compound & space group & case & functional & remark & result \\
\hline
tetragonal lead(II) titanate & - & antisite Ti on the Pb sublattice & HSE06 & further charges may be stable & zero phonon line (electron capture at charge +2) 1.60 eV; relaxation energy (electron capture at charge +2) 0.91 eV; mean phonon energy (electron capture at charge +2) 80 meV; lower bound on the Huang Rhys factor (electron capture at charge +2) 11.3; classical barrier to nonradiative capture (electron capture at charge +2) 0.13 eV; emission peak if radiative (electron capture at charge +2) 0.70 eV \\
Pt$_4$AlSi$_3$ & #6 & (100) facet, outermost layer Si, subsurface 2 Pt & r2SCAN & - & work function 5.00 eV \\
CdZnTe2 & P-4m2 & V on Zn's site & r2SCAN+rVV10 with HSE06 band edges & - & zero phonon line (electron capture at charge +1) 1.07 eV; relaxation energy (electron capture at charge +1) 0.26 eV; mean phonon energy (electron capture at charge +1) 15 meV; lower bound on the Huang Rhys factor (electron capture at charge +1) 17.7; classical barrier to nonradiative capture (electron capture at charge +1) 0.62 eV; emission peak if radiative (electron capture at charge +1) 0.81 eV \\
ordered InAs$_{0.5}$P$_{0.5}$ & #122 & antisite P on the In sublattice, defect formation energy minimized over growth conditions & r2SCAN+rVV10 with HSE06 band edges & - & formation energy with Fermi level at valence band top (charge +2) 0.50 eV; formation energy with Fermi level at valence band top (charge +1) 1.13 eV; formation energy with Fermi level at valence band top (charge 0) 1.91 eV; formation energy with Fermi level at valence band top (charge -1) 3.31 eV \\
wollastonite-2M (monocalcium silicate) & - & F-on-O substitution, site 4e, (x, y, z) = (0.24, 0.63, 0.01), μ limit with the lowest defect E$_{form}$ & r2SCAN with HSE06 band edges & - & formation energy with Fermi level at valence band top (charge +1) -2.96 eV; formation energy with Fermi level at valence band top (charge 0) 2.49 eV; formation energy with Fermi level at valence band top (charge -1) 6.83 eV \\
BaLa$_2$ZnS$_5$ & #140 & (101) facet, outermost layer a half layer of S, subsurface S and La, from the bulk band edges & HSE06 & - & ionization potential 6.20 eV \\
tetragonal germanium(IV) oxide & - & H in an interstitial position complexed with a missing Ge atom & PBE0 & the host may rearrange around v_Ge–H_i(+1); v_Ge–H_i can rearrange into a lower defect; v_Ge(0) can rearrange into a lower defect; the host may rearrange around v_Ge(0); v_Ge can rearrange into a lower defect & binding energy (positive if they attract) (v_Ge(0) + H_i(+1) → v_Ge–H_i(+1)) 1.77 eV \\
V$_9$S$_8$ & #1 & (010) facet, outermost layer 2 S, subsurface V & r2SCAN & - & mean surface energy 0.45 J/m²; mean tensile surface stress averaged over directions 0.1 N/m \\
monoclinic zirconium(IV) oxide & - & Ti-on-Zr substitution complexed with a Si-on-Zr substitution & HSE06 & the host may rearrange around Si_Zr–Ti_Zr(+3); the host may rearrange around Ti_Zr(+2) & binding energy (positive if they attract) (Fermi level at the host's own trapped hole's level) 0.39 eV \\
caesium peroxide (Cs$_2$O$_2$) & #71 & N-on-O substitution & r2SCAN+rVV10 with HSE06 band edges & - & unpaired electrons (charge +1) 0.00; unpaired electrons (charge 0) 1; unpaired electrons (charge -1) 0.00 \\
2H-tungsten(IV) selenide & #194 & W self-interstitial & r2SCAN+rVV10 with HSE06 band edges & - & unpaired electrons (charge +3) 3; unpaired electrons (charge +2) 0.00; unpaired electrons (charge +1) 1; unpaired electrons (charge 0) 0.00; unpaired electrons (charge -1) 1; unpaired electrons (charge -2) 0.00 \\
CaAg & #63 & neutral missing Ag atom, Ag-rich & r2SCAN & - & formation energy 0.80 eV \\
α-Al2O3 & R-3c & N on O's site next to N on O's site & PBE0 & the host may rearrange around N_O–N_O(+3) & binding energy (positive if they attract) (N_O(+1) + N_O(+2) → N_O–N_O(+3)) 2.71 eV \\
YAlF$_6$ & #225 & F self-interstitial & r2SCAN with HSE06 band edges & - & transition level above valence band (+1/0) 0.75 eV; transition level below conduction band (+1/0) 8.81 eV; transition level above valence band (0/-1) 2.98 eV; transition level below conduction band (0/-1) 6.58 eV \\
Zn$_x$Mg$_{1-x}$TiO$_3$ (x = 0.375) & #148 & randomly substituted solid solution & HSE06 & - & theoretical band gap 4.95 eV \\
yttrium ruthenate (Y$_2$Ru$_2$O$_7$) & #227 & - & r2SCAN & - & magnetic moment 0.00 μB/atom \\